[r²SCAN+rVV10 with HSE06 band edges] α-V2O5 in #59, substitutional Si impurity at the vanadium site (Si(V)): charge-state transition level (2+/+) referenced to the VBM = 1.24 eV, charge-state transition level (2+/+) under the CBM = 2.03 eV, charge-state transition level (+/0) referenced to the VBM = 1.59 eV, donor ionization energy (+/0) = 1.67 eV
[r²SCAN with HSE06 band edges] Ba2NH in #166, substitutional Ho impurity at the Ba site (Ho(Ba)) (remark: further charges may be stable; 4f levels left out): charge-state transition level (+/0) referenced to the VBM = 1.98 eV
[HSE06] Hf2(CN2)N2 in #164, Hf vacancy (V(Hf)): charge-state transition level (2+/+) referenced to the VBM = 1.72 eV, charge-state transition level (2+/+) under the CBM = 1.82 eV
[HSE06] rock-salt PbTe in #225, substitutional F impurity at the Te site (F(Te)): charge-state transition level (+/-) referenced to the VBM = 0.96 eV, charge-state transition level (+/-) under the CBM = 0.19 eV